First-principles data

formula; space group; system; functional; remark; result
CaF₂; Fm3̄m, #225; lanthanum on the calcium site, total spin moment of 1 μB in the 0 charge state and 0 μB in the -1 charge state, with a metastable structure in the -1 charge state; DD-r2SCAN; -; "configuration coordinate displacement ΔQ for the 0/-1 transition 2.36 amu^½ Å; maximum displacement of any atom between the q = 0 and q = -1 geometries 0.12 angstrom"
the reaction CH* → C* + H* on Al-terminated γ-TiAl(110) precovered with 15.3 Al per nm²; -; 1.37 nm² cell; rev-vdW-DF2; -; "stretched C-H bond length in the TS geometry (bond breaking) 1.81 angstrom; magnitude of the TS imaginary frequency with the slab atoms held fixed 1064 cm^-1; net charge on the adsorbate at the saddle point (Bader partitioning) -2.91 e; E_ZPE(TS) − E_ZPE(IS) -0.15 eV"
MgO; -; iron on the magnesium site, total magnetic moment 4 μB for q = 0 and 3 μB for q = -1; HISS; this method missed its lab check; "transition level ε(0/-) measured from the VBM 6.68 eV; transition level ε(0/-) measured down from the CBM 1.13 eV"
first transition state in the aqueous cleavage of the Si-N bond of Si(NH2)(OH)2-NH2 (a cluster model of silicon nitride) by two HF; -; "3 further explicit waters, etchant at 1 mol/L, its parts already together, associative path; at this point: Si-F forms"; B3LYP-D4/C-PCM; -; "internuclear distance of the scissile Si–N bond to the leaving group 1.849 angstrom; imaginary frequency (absolute value) 98 cm^-1; length of the forming Si–F bond 2.453 angstrom; angle between the forming bond and the leaving-group bond 172 degrees"
a 4-atom Pd cluster on bare RuO2(110); -; unreacted with the surface; RPBE; "the same calculation in r2SCAN+rVV10 missed its lab check; the slab's magnetism may be an artefact"; E(heaped or upright) − E(flat-lying) 0.11 eV
reaction AlH3(N(CH3)3)* → AlH2(N(CH3)3)* + H* on Al/Ir-terminated IrAl(110) precovered with 9.8 F per nm²; -; supercell area of 1.02 nm²; optB88-vdW//rev-vdW-DF2; "the same calculation in rev-vdW-DF2 missed its lab check on clean surfaces' barriers; the surface itself rearranges; a bond is so stretched that an adsorbate may be little more than its pieces; the layer rearranges into a lower form than its reference; it may split as it lands; the layer has a lower arrangement that the search missed; counts from the reactant's rearranged layer; the top may be too high, as its layer is in a higher form than the reactant's; the search may have missed a lower arrangement of the layer; may include a further rebuilding of the surface"; forward barrier E_a,fwd, referenced to the adsorbed reactant 0.44 eV
ZnInGaO4; R3m; K on Zn's site, with the pure elements as reservoirs; HSE06; not checked against measurements; energy of formation for net charge +1 with the electron chemical potential at the VBM 3.62 eV
the gas-phase ligand exchange ReF6 + SiH2I2 → ReF5I + SiH2FI; -; -; ωB97X-D3(BJ); -; "reaction entropy change ΔS at 298 K and a pressure of 1 bar 10.3 J/(mol K); zero-point energy difference (products minus reactants) 3.1 kJ/mol"
clean RuAl(110); -; ordered monolayer of the amine C18H39N (R-NH2 → RNH2*, R = octadecyl), areal density 3.99 nm⁻², 1-molecule supercell; rev-vdW-DF2; r2SCAN+rVV10's magnetism here may be an artefact; "tail gauche bond count 0 per cell; average number of molecule–surface bonds 1 per molecule; distance from the adsorbed molecule's N to the surface Ru it is bonded to 2.24 angstrom"
p(2×2)-O on Ir(111) at a quarter monolayer in fcc hollows; -; "band of the skeletal bend at C bonded to three C and Ru (mixed with the Ru-C stretch of CH bonded to two C and Ru; the 4th highest in wavenumber of 4 such; one mode per cell) at the reacting site after the step Ru(EtCp)2 → C14H17Ru* + H* (Ru(EtCp)2 dissociates at a C-H bond of an ethyl's CH3), 1.0 nm² surface cell"; r2SCAN+rVV10; "such values missed their lab check in r2SCAN+rVV10; the product may have lower forms"; "harmonic frequency 329 cm^-1; harmonic wavenumber ν̃ of the deuterated analogue (D instead of H) 289 cm^-1"
a Ge dangling bond (backed by three Ge) near the interface of GeO2 on Ge(001); -; 1.5 Å into the Ge from interface 2, total charge 0, reaction: Ge• + HCl → Ge-Cl + H; HISS; "one path at one site in one model; the released atom ends up bonded, not free; an end point may not be fully relaxed; the path dips below its start; the reactants have a lower arrangement; not checked against measurements"; energy of the initial state with respect to the neutral dangling bond plus free HCl 1.32 eV
ordered Ga₀.₂₅Al₀.₇₅P; P4̄3m, #215; potassium on the aluminum site, alloy with ordered site occupancies; DD-RSH-CAM; a charge may not be stable; "transition level ε(3+/+) measured from the VBM 0.12 eV; transition level ε(3+/+) measured down from the CBM 2.34 eV"
Si(100)-(2×1), with one H on each dimer atom; -; band of the symmetric N-C stretch of CH3 bonded to N (2 modes per cell) at the reacting site after the step Si-H* + HfCp(NMe2)3 → Si-Hf(C5H5)(NMe2)2* + HNMe2, 1.2 nm² cell; r2SCAN+rVV10; "not checked against measurements; the product may have lower forms"; per-cell infrared absorption intensity for light polarized normal to the surface 4.9 km/mol
DB_In (back bonds to 2 As + 1 O) near the Al₂O₃/InAs interface on the In-terminated (001) face of InAs; -; in InAs, 0.5 Å from the lower cation-terminated InAs(001)/Al₂O₃ interface (no. 2); TASK; "one site in one model; shallow levels aren't counted; a nearby site is lower; a lower state of another sort isn't counted"; sole stable charge state within the InAs band gap 1 e
Nb in place of one Si atom 0.5 Å below the Si/Ti-terminated C54-TiSi2(131) surface; -; axes a < b < c; rev-vdW-DF2; -; "height h of Nb above the top atoms of the bare surface -0.43 angstrom; Nb off-centering distance 0.37 angstrom; nearest Nb–Si separation 2.53 angstrom; nearest Nb–Ti separation 2.66 angstrom; Bader net atomic charge Q(Nb) 0.45 e; maximum host-atom displacement Δr_max 0.34 angstrom"
reaction of Sn(OH)₂Cl₂ with H₂O to form Sn(OH)₃Cl and HCl in the gas phase; -; -; ωB97M-V//ωB97X-D3(BJ); -; "ΔH_r(T = 298 K) 55.2 kJ/mol; free enthalpy of reaction Δ_rG at 100 °C and 1 bar 53.7 kJ/mol; free enthalpy of reaction Δ_rG at 200 °C and 1 bar 53.1 kJ/mol; free enthalpy of reaction Δ_rG at 300 °C and 1 bar 52.3 kJ/mol; free enthalpy of reaction Δ_rG at 400 °C and 1 bar 51.5 kJ/mol"